First-principles data

Formula & Space group & Case & Theory & Remark & Result \\
\hline
CaRh2GaGe & P4/nmm & - & PBEsol & - & N(E) within ~0.2 eV of EF 0.396 states/eV per atom; Voigt–Reuss–Hill shear modulus 36.90 GPa; E_VRH 100.8 GPa; second-order elastic constant C11 167.5 GPa; second-order elastic constant C12 88.16 GPa; second-order elastic constant C13 114.5 GPa \\
YAuBi2 (101) & P4/nmm & 8.3 Å slab & PET-OMat-S (machine-learned potential) & - & surface formation energy 0.50 J/m² \\
Fe6Co & R-3 & (11-20) surface, 5.2 Å film & PBEsol & - & avg. NN distance rNN 2.372 Å; film thickness t from the outermost nuclear positions 4.348 Å; smallest interatomic separation 2.322 Å \\
ordered AlP0.5Sb0.5 & I-42d & - & r2SCAN+D3(BJ) & - & E_form -0.44 eV atom⁻¹ \\
ordered In0.75Ga0.25P0.25As0.75 (11-20) & P3m1 & 4.2 Å slab & r2SCAN+D4 & - & CBM depth below vacuum 3.57 eV \\
Sc2MoMn & P4mm & (110) surface, 8.5 Å film & r2SCAN+rVV10 & - & surface formation energy 1.74 J/m² \\
ordered Ba1.5Sr0.5SH2 & Cm & - & r2SCAN-L & - & E_form -1.30 eV atom⁻¹ \\
LaYO2Te (100) & I4mm & 8.0 Å slab & HSE06 & - & VBM depth below vacuum 3.12 eV \\
Ni6Zn2Ge & - & (10-10)-cut slab, film thickness ~12 Å, plane indexed on the ordered lattice & AM05 & - & N(E) within ~0.2 eV of EF 0.861 states/eV per atom \\
Zr3Cu4Ge2 & P31m & Pt substituting for Cu (9-fold site), 1 in 12 & MS-PBEl & - & N(E) within ~0.4 eV of EF 0.396 states/eV per atom \\
Sr4Cu3NiGe2Si2 & Fmm2 & - & MACE-MPA-0 (machine-learned potential) & - & Voigt–Reuss–Hill shear modulus 25.61 GPa; E_VRH 62.55 GPa; max. Γ phonon freq. (computed cell) 239.2 1/cm; Voigt-Reuss-Hill Poisson ratio ν_VRH 0.221; aggregate compressional wave velocity VP 3.813 km/s; transverse elastic wave velocity in the polycrystal 2.281 km/s \\
Co2Ni2Si3Ge5 & Cm & - & HSE06 & - & N(E) within ~0.4 eV of EF 0.192 states/eV per atom \\
Ba3Si6N2O12 & P-3 & substitutional arsenic impurity at the nitrogen site, site fraction 1/4 & WC & doubtful: it includes the strain energy of another functional's geometry & substitutional energy 6.00 eV \\
Ba2YInSe5 & P2_1 & substitutional arsenic impurity at the selenium site (next to 1 Y), site fraction 1/20 & PBEsol & - & substitutional energy 2.66 eV \\
ordered Cd0.6Hg0.4S0.4Se0.6 & R3m & substitutional zinc impurity at the cadmium site (site 1 of 3), dopant: Zn, 11.1% & HISS & - & calculated largest spacing between adjacent energy levels near the Fermi level 1.197 eV; calculated HOMO-LUMO energy gap ΔEHL 1.197 eV \\
ordered Cd0.8Hg0.2S0.8Se0.2 (11-20) & R3m & 4.2 Å slab & PBEsol & - & calculated Eg^dir 1.820 eV \\
ZrSnS4 & C2/m & sheet, 1 layer & r2SCAN+rVV10 & - & VBM depth below vacuum 6.97 eV \\
Nb15In & Pm-3m & neutral antisite indium on the niobium sublattice (site 2 of 4), 32-atom simulation cell, In-rich chemical potentials & r2SCAN & - & E_form -0.28 eV \\
Au4In3Sb & I4/mmm & neutral antisite gold on the antimony sublattice, 32-atom cell, μi = μi(pure element) & HSE06 & doubtful: it includes the strain energy of another functional's geometry & E_form 0.66 eV \\
ditungsten nitride & P6_3/mmc & substitutional sulfur impurity at the nitrogen site, site fraction 1/8 & HSE06 & - & substitutional energy 1.83 eV \\
Ta2V2Cr7WMo4 & I-42m & - & MACE-MPA-0 (machine-learned potential) & - & Voigt–Reuss–Hill shear modulus 92.79 GPa; E_VRH 250.1 GPa; max. Γ phonon freq. (computed cell) 298.1 1/cm; alloy formation enthalpy from the P-4m2 parent compounds TaVW4Mo2 and TaVCr4Mo2 12.58 meV/atom; Voigt-Reuss-Hill Poisson ratio ν_VRH 0.348; aggregate compressional wave velocity VP 6.238 km/s \\
Ti4ZnN2 & Cmcm & neutral antisite zinc on the titanium sublattice (14-fold site), 42-atom host supercell & HSE06 & - & N(E) within ~0.4 eV of EF 0.332 states/eV per atom \\
Li4UO5 (110) & I4/m & 4.7 Å slab & PBEsol & - & calculated Eg^dir 2.181 eV \\
aluminium antimonide & F-43m & substitutional bismuth impurity at the aluminum site, site fraction 1/27 & LDA & doubtful & substitutional energy 1.64 eV \\